First-principles data

HSE03 predicts that the (11-20) trigonal titanium tungsten aluminum carbide Ti3WAl2C2 surface [P3m1, No. 156] (film 4.5 angstroms in thickness) has a calculated Eg of 0.0 eV.
PET-OMAD-S (machine-learned potential) gives the Sn_As defect in tetragonal CuGa2AsSe2 [I-4m2, No. 119] (1/9 substitution) a substitution energy of 1.3 eV.
PET-OMat-S (machine-learned potential) predicts that the (1 1 0) facet of tetragonal Fe3CoPt4 intermetallic [P4/mmm, No. 123] (film 3.8 angstroms in thickness) has an E_surf of 2.1 J/m2.
HSE06 predicts that the neutral Pt_La defect in monoclinic lanthanum nickel platinum oxide La2NiPtO6 [C2/m, No. 12] (30-atom simulation cell) (remark: not the ground state) has a largest on-site spin moment of 1.726 μB.
MACE-MPA-0 (machine-learned potential) predicts that the (1 1 0) facet of tetragonal gadolinium chromate(V) [I4_1/amd, No. 141] (film 10.1 angstroms in thickness) has an E_surf of 0.7 J/m2.
HSE06 gives the Mg_Al defect (site 3 of 3) in monoclinic indium gallium aluminum arsenide In2Ga2Al3As7 [Cm, No. 8] (1/9 substitution) a calculated largest spacing between adjacent energy levels near the Fermi level of 1.055 eV and a calculated HOMO-LUMO gap of 0.000 eV.
rVV10 predicts that monoclinic HfSnSSe3 [Pm, No. 6] has a compression modulus of 28 GPa.
HSE06 gives orthorhombic ordered W0.5Mo0.5 [Amm2, No. 38] (remark: doubtful: it includes the strain energy of another functional's geometry) a formation energy from the elements of 0.0 eV/atom.
HSE06 predicts that the (1 0 0) tetragonal copper zirconium phosphide CuZrP2 surface [P4/nmm, No. 129] (film 7.1 angstroms in thickness) (remark: doubtful: it includes the strain energy of another functional's geometry) has an E_surf of 1.5 J/m2.
HSE06 gives hexagonal lithium borocarbide [P-6m2, No. 187] a density of states N(E) averaged over approximately EF ± 0.4 eV of 0.028 states/eV per atom, a G_VRH of 123.5 GPa, a VRH-averaged elastic modulus E of 294.9 GPa, a second-order elastic constant C11 of 677.5 GPa, a second-order elastic constant C12 of 102.2 GPa and a second-order elastic constant C13 of -14.45 GPa.
LDA gives trigonal cesium hexachlorostannate [P-3m1, No. 164] (remark: doubtful: it includes the strain energy of another functional's geometry) a formation energy from the elements of -1.7 eV/atom.
PBEsol predicts that the neutral Vac_Hf defect (site 1 of 2) in monoclinic hafnium tantalum carbide Hf3Ta2C5 [C2/m, No. 12] (30-atom simulation cell) has a density of states N(E) averaged over approximately EF ± 0.4 eV of 0.194 states/eV per atom.
PBEsol gives the (11-20) rhombohedral Na2TiTeO6 surface [R-3, No. 148] (film 5.4 angstroms in thickness) an ionization energy of 6.0 eV.
PBEsol predicts that the (1 1 0) facet of tetragonal MgTi2Mo intermetallic [P4/mmm, No. 123] (film 11.4 angstroms in thickness) has a density of states N(E) averaged over approximately EF ± 0.2 eV of 1.229 states/eV per atom.
TM predicts that a 2D form of rhombohedral CuBiSeTe [R-3m, No. 166] (number of layers: 1) has an electron affinity χ of 4.5 eV.
optB88-vdW gives rhombohedral Al7P5As2 [R3m, No. 160] a calculated largest spacing between adjacent energy levels near the Fermi level of 1.334 eV and a calculated HOMO-LUMO gap of 1.334 eV.
PBEsol gives the neutral Nb_Ru defect (next to 4 Al, 3 Nb and 1 Ti) in trigonal Ti2NbRu6Al3 intermetallic [P-3m1, No. 164] (relative to the pure elements, supercell of 36 atoms) a defect formation enthalpy ΔHf of 1.7 eV.
HSE06 gives monoclinic ordered LiGaSe1.5S0.5 [C2, No. 5] a median of the optical transition energies of 7.024 eV and an E_mix (ref. LiGaS2 and LiGaSe2, both I-42d) of 3.321 meV per atom.
HSE06 gives trigonal Mg7In2 intermetallic [P-31m, No. 162] (remark: doubtful: it includes the strain energy of another functional's geometry) a formation energy from the elements of -0.1 eV/atom.
r²SCAN predicts that the neutral Vac_Fe defect (site 5 of 6) in orthorhombic iron zinc germanide Fe14ZnGe [Cmmm, No. 65] (32-atom simulation cell) has an average nearest-neighbor outward relaxation at the defect site of -0.099 Å and a max. displacement of host atoms of 0.104 Å.
PBEsol predicts that the (11-20) rhombohedral Zr2Nb2CN3 surface [R3m, No. 160] (film 4.8 angstroms in thickness) has a calculated Eg of 0.0 eV.
DD-r²SCANH gives the neutral Vac_F defect (next to 6 F and 3 Y) in trigonal yttrium fluoride [P-3c1, No. 165] (24-atom simulation cell) a calculated largest spacing between adjacent energy levels near the Fermi level of 7.433 eV, a calculated HOMO-LUMO gap of 3.600 eV, a total magnetization of the cell of 1 μB and a largest on-site spin moment of 0.082 μB.
HSE06+D3(BJ) predicts that a sheet of AsP3 [Cm] (4 layers) has a calculated minimum direct band gap of 0.847 eV.
r²SCAN+rVV10 gives the Ti_Si defect in thortveitite-type indium disilicate (1/6 substitution) a substitution energy of -0.2 eV.
r²SCAN gives the In_Ir defect (4-fold site) in tetragonal lanthanum iridium silver antimonide La2Ir3AgSb4 [P-4m2, No. 115] (1/12 substitution) a density of states N(E) averaged over approximately EF ± 0.4 eV of 0.380 states/eV per atom.
r²SCAN gives Ca4Pb6As6O24BrCl [P-3] (remark: doubtful) a directional harmonic mean hole mass ⟨1/mh*⟩⁻¹ of 1.550 m0.
M06-SX predicts that B4P3N [Imm2] has a directional harmonic mean hole mass ⟨1/mh*⟩⁻¹ of 0.335 m0.
HISS predicts that the (0 1 0) monoclinic niobium vanadium antimonide NbVSb4 surface [Cm, No. 8] (film 5.4 angstroms in thickness) has a calculated Eg of 0.0 eV.
HISS gives the As_P defect in triclinic Y6SbP2Se3 [P-1, No. 2] (1/6 substitution) a density of states N(E) averaged over approximately EF ± 0.4 eV of 0.265 states/eV per atom.
MGGAC predicts that monoclinic PbGe3STe3 [Cm, No. 8] has a directional harmonic mean hole mass ⟨1/mh*⟩⁻¹ of 0.269 m0.
HSE06 gives the neutral Vac_Hf defect (site 1 of 3) in monoclinic hafnium chromium nitride Hf5CrN6 [P2/m, No. 10] (relative to the pure elements, supercell of 24 atoms) (remark: doubtful: it includes the strain energy of another functional's geometry) a defect formation enthalpy ΔHf of 1.7 eV.
HISS gives the (1 0 0) tetragonal Cs2PbCl2Br2 surface [I4/mmm, No. 139] (film 11.2 angstroms in thickness) a calculated minimum direct band gap of 4.326 eV.